{"formula": "CuAu-ordered InAlAs2", "sg": "P-4m2", "xc": "r2SCAN+rVV10", "root-mean-square displacement of indium along the c axis at 298 K [angstrom]": 0.103, "rms displacement of In perpendicular to c at 298 K [angstrom]": 0.103, "root-mean-square displacement of aluminum along the c axis at 298 K [angstrom]": 0.097, "rms displacement of Al perpendicular to c at 298 K [angstrom]": 0.098, "root-mean-square displacement of arsenic along the c axis at 298 K [angstrom]": 0.094, "rms displacement of As perpendicular to c at 298 K [angstrom]": 0.094}
{"formula": "AgCu3F7", "sg": "P-1", "xc": "DFT (r2SCAN)", "√⟨u_a²⟩ of F at 298 K [angstrom]": 0.125, "b-axis RMS displacement of F at 298 K [angstrom]": 0.127, "root-mean-square displacement of fluorine along the c axis at 298 K [angstrom]": 0.131}
{"formula": "Nd4Si2O7Se3", "sg": "I4_1/amd", "xc": "DFT (r2SCAN)", "root-mean-square displacement of neodymium along the c axis at 298 K [angstrom]": 0.072, "rms displacement of Nd perpendicular to c at 298 K [angstrom]": 0.079, "root-mean-square displacement of silicon along the c axis at 298 K [angstrom]": 0.072, "rms displacement of Si perpendicular to c at 298 K [angstrom]": 0.063, "root-mean-square displacement of oxygen along the c axis at 298 K [angstrom]": 0.085, "rms displacement of O perpendicular to c at 298 K [angstrom]": 0.092}
{"formula": "NdBi2O4I", "sg": "P4/mmm", "xc": "DFT (r2SCAN)", "root-mean-square displacement of neodymium along the c axis at 298 K [angstrom]": 0.092, "rms displacement of Nd perpendicular to c at 298 K [angstrom]": 0.070, "root-mean-square displacement of bismuth along the c axis at 298 K [angstrom]": 0.081, "rms displacement of Bi perpendicular to c at 298 K [angstrom]": 0.079, "root-mean-square displacement of oxygen along the c axis at 298 K [angstrom]": 0.098, "rms displacement of O perpendicular to c at 298 K [angstrom]": 0.082}